PBE+D3(BJ) run on Zr2Pt3S2Se8 (space group P-3m1) finished: V/N = 21.5 A^3/atom
HSE06 hybrid DFT run on Se4 Ti1 Zr1, 2D slab (remark: doubtful: the step to a band edge, which was taken from another method's bands, may not hold here) finished: theoretical smallest direct gap = 0.370 eV
PET-OMat-S (machine-learned potential) run on Cd1 Pb1 Se1 Te1 (space group R3m), at 4 GPa (remark: without LO-TO splitting) finished: maximum zone-center phonon frequency (no LO-TO splitting) = 149 cm-1
r2SCAN meta-GGA run on dhcp Al (space group P63/mmc) (remark: doubtful) finished: ⟨v_F⟩ = 13.57 10⁵ m/s
r2SCAN meta-GGA run on C1 Ge3 Sn1 Ti3 (space group Cm) finished: avg. 1NN shell distance (Ti site) = 2.080 Å
r2SCAN meta-GGA run on Cd3 Pd1 (space group Pm-3m) finished: ⟨v_F⟩ = 12.02 10⁵ m/s
GFN1-xTB (tight binding) run on GaP (gallium phosphide) (space group R-3m), -0.5% biaxial strain in the (11-20) plane finished: strain energy per atom = 0.469 meV atom⁻¹, average in-plane stress (tensile positive) = -0.659 GPa
r2SCAN meta-GGA run on CsCl-type LiHg finished: bulk modulus K = 36 GPa
r2SCAN meta-GGA run on InGa2P3 (space group I-4m2), -3.6% uniaxial strain along [100] finished: V/N = 21.6 A^3/atom
PBE+D3 run on Ge1 O4 Si1 (space group Cmmm), +1.6% uniaxial strain along [100], other dimensions held finished: average electron effective mass = 0.30 m_e
r²SCAN+rVV10 run on Ba2 O6 Pb1 Zr1 (space group Fm-3m), -1% biaxial strain in the (001) plane finished: theoretical band-gap energy = 2.54 eV
DFT-LDA run on Ga1 Ge1 Sb1 Se4 (space group I-4m2), at 1.5 GPa finished: unit-cell parameter a = 5.449 Å, unit cell dimension c = 10.51 Å, density = 6.175 g/cm³, average nearest-neighbour interatomic distance = 2.648 Å, minimum distance from Ge to its nearest neighbors = 2.701 Å, first-shell Ge bond distance (max.) = 2.727 Å